DFT results

Q: What does PBEsol give for a MgTaPt2(110) slab (P4/mmm, tetragonal) (slab thickness = 10.1 Å)?
A: The surface energy is 2.16 J/m2.

Q: What does LDA give for the (100) surface of Cd5S2Se3 (Imm2) (8.5 Å film) (remark: doubtful: it includes the strain energy of another functional's geometry)?
A: The surface energy is 0.52 J/m2.

Q: What does SCAN+rVV10 give for the (11-20) surface of Li2Ba2PSb (P-6m2) (7.0 Å film) (remark: doubtful: it includes the strain energy of another functional's geometry)?
A: The surface energy is 0.80 J/m2.

Q: What does PBEsol give for a NiAgIn2(010) slab (Imm2, orthorhombic) (slab thickness = 10.8 Å) (remark: doubtful: the cell's symmetry or starting geometry may have kept it from a lower structure)?
A: The surface energy is 1.09 J/m2.

Q: What does HSE06 give for a Cs2SnBrI3(100) slab (Immm, orthorhombic) (slab thickness = 14.4 Å) (remark: doubtful: the k-mesh, or the interpolation on it, may be too coarse)?
A: The surface energy is 0.06 J/m2.

Q: What does PBEsol give for a Pt2Ni5(100) slab (C2/m, monoclinic) (slab thickness = 4.0 Å)?
A: The surface energy is 2.69 J/m2.

Task: estimate the r²SCAN+rVV10 result for a Hf2MoPtSi2(100) slab (Pmn21, orthorhombic) (slab thickness = 11.1 Å).
Answer: surface energy 2.74 J/m2

Task: estimate the PET-OMAD-S (machine-learned potential) result for a Zr2TaRh(110) slab (P4/mmm, tetragonal) (slab thickness = 4.6 Å).
Answer: surface energy 1.54 J/m2

Task: estimate the PBEsol result for a Ca3Pd(010) slab (Pnma, orthorhombic) (slab thickness = 9.6 Å).
Answer: surface energy 0.57 J/m2

Task: estimate the PBEsol result for a Tl5BiSe4(010) slab (C2/m, monoclinic) (slab thickness = 4.3 Å).
Answer: surface energy 0.21 J/m2

Task: estimate the OFR2 result for a NaSO2Br(010) slab (P21/m, monoclinic) (slab thickness = 11.0 Å) (remark: doubtful: it includes the strain energy of another functional's geometry).
Answer: surface energy 0.14 J/m2

Task: estimate the r2SCAN result for a Sc5PdNi4(110) slab (P4/mmm, tetragonal) (slab thickness = 8.9 Å).
Answer: surface energy 1.36 J/m2